| crystal | space group | theory | density of states within about 0.2 eV of the Fermi level [states/eV per atom] |
|---|---|---|---|
| As<sub>3</sub>O<sub>4</sub>I | P4/mmm | optB88-vdW | 0.056 |